| crystal | space group | case | functional | remark | result |
|---|---|---|---|---|---|
| B5As3Sb2 | C2, no. 5 | (100) surface plane, slab thickness = 15.7 Å | HISS | - | calculated smallest valence-to-conduction band gap at the same k-point 1.058 eV |
| Ag2CuPS4 | I-4, no. 82 | (100) surface plane, slab thickness = 5.5 Å | HSE03 | - | calculated smallest valence-to-conduction band gap at the same k-point 2.789 eV |
| ordered W0.75Mo0.25S2 | Pm, no. 6 | sheet, 2-layer | DFT-LDA | doubtful | ionization energy 5.54 eV |
| Sc5S2 | C2/c, no. 15 | (001) surface plane, slab thickness = 6.2 Å | r²SCAN+D3(BJ)-ATM | - | electronic DOS in a window of about ±0.2 eV centered on the Fermi energy 1.235 states/eV per atom |